{"compound": "PtRb2As2", "space_group": "Pnma, no. 62", "method": "r2SCAN", "density ρ [g/cm³]": 4.95, "energy above the convex hull of competing phases [meV per atom]": 11, "E_coh per atom [eV per atom]": 3.19}
{"compound": "MoCrBa2O6", "space_group": "P6_3mc, no. 186", "method": "r2SCAN", "density ρ [g/cm³]": 6.40, "energy above the convex hull of competing phases [meV per atom]": 29, "E_coh per atom [eV per atom]": 5.74}
{"compound": "PNCl2", "space_group": "Pna21", "method": "rev-vdW-DF2", "density ρ [g/cm³]": 2.14, "energy above the convex hull of competing phases [meV per atom]": -22, "measured": "PNCl2 (phase not stated): density 1.98 g/cm³ (orthorhombic)"}
{"compound": "PdSeIBr", "space_group": "P-1", "method": "r2SCAN+rVV10", "density ρ [g/cm³]": 5.90, "energy above the convex hull of competing phases [meV per atom]": 33, "E_coh per atom [eV per atom]": 2.79}
{"compound": "Ni3CuO4", "space_group": "Cmmm, no. 65", "method": "r2SCAN", "density ρ [g/cm³]": 6.88, "E_coh per atom [eV per atom]": 4.68}
{"compound": "IrGaNaO5", "space_group": "C2/c, no. 15", "method": "r2SCAN+rVV10", "density ρ [g/cm³]": 6.33, "E_coh per atom [eV per atom]": 4.62}
{"compound": "KPdCrF6", "space_group": "F-43m", "method": "r2SCAN+U", "density ρ [g/cm³]": 3.85, "energy above the convex hull of competing phases [meV per atom]": 30}
{"compound": "NiLi5OF5", "space_group": "P4/mmm, no. 123", "method": "r2SCAN", "density ρ [g/cm³]": 3.41, "E_coh per atom [eV per atom]": 4.43}